Simulation summary

A neutral Ir vacancy (site 3 of 4) in Sr3YIr8 (Cm) (36-atom cell, from the pure elements) was studied in DFT-r2SCAN, where its ΔE$_f$ equals 1.45 eV. Within optB88-vdW, Re substituting for Mn in G-phase MnAl$_{12}$ (1 in 4) (remark: doubtful: it includes the strain energy of another functional's geometry) is found to have a substitutional energy of -0.50 eV. Within AK13, S substituting for Se in K2HgSeTe (P21/m) (1 in 6) is found to have a theoretical widest band gap in the vicinity of the Fermi level of 1.850 eV and a theoretical electronic gap between occupied and empty levels of 1.850 eV. Within PET-OMat-S (machine-learned potential), neutral interstitial Te in ordered GeS$_{0.125}$Se$_{0.75}$Te$_{0.125}$ (P1, No. 1) (32-atom cell, from the pure elements) is found to have a ΔE$_f$ of 1.86 eV. Zn substituting for Ga (site 1 of 2) in ordered Ga$_{0.75}$Al$_{0.25}$Sb (P$\bar{4}$m2, No. 115) (1 in 12) was studied in MS1, where its theoretical widest band gap in the vicinity of the Fermi level equals 0.465 eV and its theoretical electronic gap between occupied and empty levels equals 0.000 eV. Within DFT-HSE06, Ir$_3$Zn$_7$(100) surface (C2/m, No. 12) (13.3 Å film) (remark: doubtful: it includes the strain energy of another functional's geometry) is found to have a γ$_{surf}$ of 1.80 J/m². Within DFT-PBEsol, Ga substituting for In in D019 Ti$_3$In (P6$_3$/mmc, No. 194) (1 in 6) is found to have a D(E) averaged from about 0.4 eV below to about 0.4 eV above E$_F$ of 1.217 states/eV per atom. V$_3$Rh$_2$Pt(110) surface (P4/mmm, No. 123) (3.8 Å film) was studied in HSEsol, where its theoretical VBM–CBM gap equals 0.00 eV. A (11-20) film of Ta$_2$VC$_2$ (about 9 Å thick (on the ordered crystal's own axes)) was studied in DFT-HSE06, where its D(E) averaged from about 0.2 eV below to about 0.2 eV above E$_F$ equals 0.450 states/eV per atom. Within DFT-r2SCAN, ThS$_2$(111) surface (Fm$\bar{3}$m, No. 225) (11.4 Å film) is found to have a γ$_{surf}$ of 0.52 J/m². Within DFT-r2SCAN, TaV$_3$Cu$_2$ (Amm2, No. 38) is found to have a D(E) averaged from about 0.4 eV below to about 0.4 eV above E$_F$ of 0.847 states/eV per atom and an energy of mixing ΔE$_{mix}$ (reference states: V$_2$Cu and Ta$_2$Cu, both in space group Fmmm) of 28.92 meV per atom. Nb substituting for Pt (next to 3 Se and 3 Te) in ordered PtSe$_{1.2}$Te$_{0.8}$ (P$\bar{3}$m1, No. 164) (1 in 20) was studied in r2SCAN+SOC, where its D(E) averaged from about 0.4 eV below to about 0.4 eV above E$_F$ equals 0.358 states/eV per atom. TiNi$_5$Cu$_2$(100) surface (I4/mmm, No. 139) (9.0 Å film) was studied in DFT-HSE06, where its theoretical VBM–CBM gap equals 0.00 eV. Pb substituting for In (next to 4 Ga and 8 In) in In6GaBi (P4/mmm) (1 in 24) was studied in DFT (LDA), where its D(E) averaged from about 0.4 eV below to about 0.4 eV above E$_F$ equals 0.481 states/eV per atom. TiNbCo$_2$Si$_2$ (Cm, No. 8) was studied in RPA@r2SCAN, where its energy of mixing ΔE$_{mix}$ (reference states: NbCoSi and TiCoSi, both in space group R$\bar{3}$m) equals -1.578 meV per atom. Li substituting for In in B1 InSe (1 in 16) was studied in DFT-r2SCAN, where its substitutional energy equals -1.72 eV.